With PET-OMat-S (machine-learned potential), we obtain for Mg6LaSc [P4/mmm, No. 123] (remark: without LO-TO splitting) a highest zone-center phonon frequency of 248 cm⁻¹.